First-principles data

Crystal	Symmetry	System	Theory	Remark	Result
TiZrCl<sub>4</sub>Br<sub>4</sub>	P2	superlattice, 1/1 stacking	PET-MAD-S 1.6+D3(BJ) (machine-learned potential)	-	energy of formation -1.9 eV/atom
CdMgRbCsSb<sub>2</sub>	Pmm2	superlattice, 1/1 stacking	HSEsol	-	hole mass (harmonic mean over directions) 0.379 m_e; shear modulus (Hill average) 12.78 GPa; Young's modulus (Hill average) 31.88 GPa; highest zone-centre vibration of the computed cell 235.3 cm⁻¹; Poisson's ratio (Hill average) 0.247; longitudinal speed of sound in a polycrystal 2.807 km/s
lutetium copper silicide LuCuSi	P6<sub>3</sub>/mmc	-	PBEsol+SOC	-	density of states within about 0.4 eV of the Fermi level 0.397 states/eV per atom
YBiIn2O6	P-3m1	1 + 1 superlattice	r2SCAN	-	density 7.029 g/cm³; mean distance to the nearest neighbour 2.163 Å; lattice constant a 3.677 Å; lattice constant c 12.58 Å; mean distance from Y to its 6 nearest neighbours 2.325 Å; mean distance from Bi to its 6 nearest neighbours 2.397 Å
Fe<sub>3</sub>Ir intermetallic	P6<sub>3</sub>/mmc	-	SevenNet-0 (machine-learned potential)	-	volume 12 Å³/atom
Si4N4SO	Cm	-	SevenNet-l3i5 (machine-learned potential)	-	energy of formation -1.3 eV/atom
chromium sulfide chloride	-	nanosheet, parallel bilayer, Cl-on-Cr stacking	rVV10	-	largest spin moment on one atom 2.827 μB; binding energy of the two layers 0.301 J/m²
Al<sub>4</sub>Se<sub>3</sub>STe<sub>2</sub>	Cm	-	r2SCAN	-	hole mass (harmonic mean over directions) 1.602 m_e
Pb<sub>2</sub>H<sub>2</sub>O<sub>2</sub>ClBr	P3m1	-	HSE06+BSE	-	median energy of the optical transitions 5.539 eV
calcium copper zinc germanide Ca<sub>2</sub>CuZn<sub>4</sub>Ge<sub>3</sub>	P-4m2	-	PET-OMAD-S (machine-learned potential)	-	energy of formation -0.4 eV/atom
CdSiAsP	P-4	superlattice, 2/2 stacking	PBEsol	-	mean electron mass 0.37 m_e
sodium rhodium selenide NaRhSe<sub>2</sub>	R-3m	-	PBEsol	-	energy of formation -0.7 eV/atom
Y2H2ClI3	P3m1	-	LDA	-	volume 23 Å³/atom
cadmium zinc selenide CdZn<sub>5</sub>Se<sub>6</sub>	R3	-	LDA	-	mean electron mass 0.08 m_e
Ag<sub>2</sub>AsPSe<sub>2</sub>	Pmn2<sub>1</sub>	superlattice, 2/2 stacking	PBEsol	-	energy of formation 0.0 eV/atom
RhZn<sub>2</sub>Ga intermetallic	P2<sub>1</sub>/m	-	r2SCAN	-	volume 14 Å³/atom
Hg3ZnSeSTe2	P3m1	1 + 1 superlattice	Stillinger-Weber (force field)	-	volume 29 Å³/atom
GaNi<sub>4</sub>FeMnSi	P4/mmm	superlattice, 3/3 stacking	r2SCAN	doubtful: it relaxed to a cell whose proportions differ from the given one's by over 8%	energy of formation -0.4 eV/atom
Fe<sub>2</sub>Ga intermetallic	P-3m1	-	HSE06	-	density of states within about 0.4 eV of the Fermi level 0.224 states/eV per atom; spin polarisation near the Fermi level 6.86 %; largest spin moment on one atom 2.791 μB
Cs4Cd4P2BiSb	P4mm	2 + 2 superlattice	r2SCAN	-	volume 34 Å³/atom
hafnium titanium arsenide HfTiAs	Cmm2	superlattice, 2/2 stacking	PBEsol	-	energy of formation -0.8 eV/atom
TiMoS2TeSe	P3m1	2 + 2 superlattice	mBEEF	doubtful: it includes the strain energy of another functional's geometry	energy of formation -0.8 eV/atom
Zr<sub>2</sub>MnZn intermetallic	P4/mmm	-	AM05	-	reflectance at 589 nm 56.64 %; refractive index at 589 nm 3.906; extinction coefficient at 589 nm 3.458; refractive index at 193 nm 1.141; extinction coefficient at 193 nm 2.311
MgSrPH	P-6m2	-	HSE06	doubtful: the cell's symmetry or starting geometry may have kept it from a lower structure	computed band gap 2.3 eV
ScTiCuAl<sub>3</sub> intermetallic	P-6m2	superlattice, 2/2 stacking	PBEsol	-	density of states within about 0.4 eV of the Fermi level 0.601 states/eV per atom
ordered YSi<sub>0.5</sub>Ge<sub>0.5</sub>	Amm2	superlattice, 1/1 stacking	r2SCAN	-	density 5.214 g/cm³; mean distance to the nearest neighbour 2.773 Å; lattice constant a 3.888 Å; lattice constant b 4.287 Å; lattice constant c 10.64 Å; mean distance from Si to its 2 nearest neighbours 2.583 Å
Ti4MnCr	Cmme	2 + 2 superlattice	v2-sregTM	-	density of states within about 0.4 eV of the Fermi level 1.278 states/eV per atom; spin polarisation near the Fermi level -12.06 %; largest spin moment on one atom 1.764 μB
HfMn<sub>2</sub>Co<sub>2</sub>Zn intermetallic	Imm2	superlattice, 1/1 stacking	SevenNet-l3i5 (machine-learned potential)	not the ground state	elastic Debye temperature 286.8 K
nickel dioxide	-	nanosheet, parallel bilayer, O-on-Ni stacking	PBEsol+DMFT	-	largest lasting moment of a d shell in the paramagnet 0.040 μB; largest instantaneous moment of a d shell 1.190 μB
MnNbCo<sub>4</sub> intermetallic	Pmma	superlattice, 2/2 stacking	r2SCAN	-	density 8.454 g/cm³; mean distance to the nearest neighbour 2.470 Å; lattice constant a 4.701 Å; lattice constant b 4.723 Å; lattice constant c 6.786 Å; mean distance from Nb to its 16 nearest neighbours 2.827 Å
AgAuNiRhMg<sub>4</sub>	P3m1	superlattice, 3/3 stacking	PET-OMat-S (machine-learned potential)	-	bulk modulus 85 GPa
AlGaSnBi2	P4/nmm	1 + 1 superlattice	PBEsol+D3	-	energy of formation 0.1 eV/atom